First-principles data

CrMo₂Ir₆Zn₃ in Cmmm by HSE06 => volume 13.9 Å³ per atom
SrPtP in P-6m2 by LAK => formation enthalpy -1.23 eV per atom
SrGeCl₆ in Fm-3m by HISS => volume 34.3 Å³ per atom
HfSnPtSe₆ in R3, biaxially strained by +1.2% in the (0001) plane by HSEsol => calculated bandgap energy 1.10 eV
InScO₃ in P6₃/mmc by PBEsol => volume 12.8 Å³ per atom
Al3N2As in P3m1 by PBEsol => lowest zone-centre optic mode frequency (negative when imaginary) 85.51 1/cm
In5N2PAs2 in Imm2 by HSE06 => volume 21.8 Å³ per atom
cubic cadmium(II) telluride, uniaxial strain ε = +3% along [110] by SCAN+rVV10 => total energy per atom referenced to zero strain 2.698 meV atom⁻¹, longitudinal stress in uniaxial tension (+) or compression (−) 1.014 GPa
NiZnGa in P4₂/mmc by PBEsol+DMFT => maximum long-time d-shell magnetic moment in the paramagnetic phase 0.036 μB, largest instantaneous d-electron local moment 0.944 μB, quasiparticle mass enhancement 1.133
MgBe₂SeS₂ in Cc, uniaxial strain ε = -1.2% along [001] by HSE06 (remark: without LO-TO splitting) => maximum zone-center phonon frequency (no LO-TO splitting) 565 1/cm
Zn4SSe3 in I-42m by r²SCAN => lattice constant a 5.596 angstrom, length of lattice vector c 11.19 angstrom, density ρ 5.029 g cm⁻³, avg. NN distance rNN 2.386 angstrom
ScPt₂In in P4/mmm by HSE06 (remark: without LO-TO splitting) => maximum zone-center phonon frequency (no LO-TO splitting) 298 1/cm
Cs₂RbMg₃H₉ in R-3m by LC-ωPBE => calculated bandgap energy 8.94 eV
Na₂YAgBr₆ in R3 by HSE06 (remark: doubtful) => harmonic mean of the directional hole effective masses 2.982 mₑ
Ga4PAsSb2 in R3m, at 3 GPa by r²SCAN => lattice constant a 4.077 angstrom, length of lattice vector c 40.09 angstrom, density ρ 5.425 g cm⁻³, avg. NN distance rNN 2.440 angstrom, shortest center-to-vertex distance in the Sb coordination polyhedron 2.548 angstrom, maximum first-shell bond length around antimony 2.614 angstrom
Hf₄Ga₃Si₅ in Cm by r²SCAN => formation enthalpy -0.52 eV per atom
ZnIn₂GeN₄ in I-42m by LDA => lowest zone-centre optic mode frequency (negative when imaginary) 135.8 1/cm
Al₂InGaAsSb₃ in Amm2 by LDA => Debye temperature ΘD from the average sound velocity 264.3 K
IrCuAl₂ in Fm-3m by RPA@r2SCAN => formation enthalpy -0.59 eV per atom
Ta4TiCN4 in P3m1 by LDA (remark: doubtful: it includes the strain energy of another functional's geometry) => formation enthalpy -1.33 eV per atom
CdSc₂O₄ in P-42m by SevenNet-l3i5 (machine-learned potential) => lowest zone-centre optic mode frequency (negative when imaginary) 106.1 1/cm
ScCo₂BSi in I4mm by PBEsol => basal-plane resistivity scaling figure of merit (ρ0λ) 14.18 10⁻¹⁶ Ω m², ρ0λ along c 7.607 10⁻¹⁶ Ω m², ν (Hill average) 0.240, polycrystalline P-wave velocity 7.806 km/s, S-wave velocity of the polycrystalline material 4.565 km/s, Debye temperature ΘD from the average sound velocity 668.7 K
TiNb2Sb in P42/mmc by PBEsol => density of states within about 0.2 eV of the Fermi energy 1.278 states/eV per atom
Mo₂AsP in Imm2, in the Ta₂AsP lattice by BEEF-vdW => calculated bandgap energy 0.00 eV
RbZnInBr₆ in P312 by optPBE-vdW => volume 35.2 Å³ per atom
LuWF₆ in Fm-3m by HSE06 (remark: doubtful: the result may have an error that comes from the set-up or the analysis; without LO-TO splitting) => maximum zone-center phonon frequency (no LO-TO splitting) 529 1/cm
NiFe₃ in Pmmm by MACE-MPA-0 (machine-learned potential) (remark: doubtful: it relaxed to a cell whose proportions differ from the given one's by over 8%) => volume 11.7 Å³ per atom
Zn2Cd3SSe4 in Imm2, +1.5% biaxial strain in the (001) plane by Stillinger-Weber (force field) (remark: without LO-TO splitting) => maximum zone-center phonon frequency (no LO-TO splitting) 363 1/cm
Pd2PtAl in P4/mmm by HSE06 => density of states within about 0.2 eV of the Fermi energy 0.318 states/eV per atom, mean Fermi velocity ⟨vF⟩ 8.788 10⁵ m/s
CsLaS₂ in P6₃/mmc by SevenNet-l3i5 (machine-learned potential) (remark: without LO-TO splitting) => maximum zone-center phonon frequency (no LO-TO splitting) 229 1/cm
Cd4Mg2Se5Te in P3m1, at 0.5 GPa by r2SCAN0 => volume 28.5 Å³ per atom
PtNi₅ in P-6m2, biaxially strained by -1.5% in the (0001) plane by PBEsol+DMFT => maximum long-time d-shell magnetic moment in the paramagnetic phase 0.419 μB, largest instantaneous d-electron local moment 1.049 μB, quasiparticle mass enhancement 2.372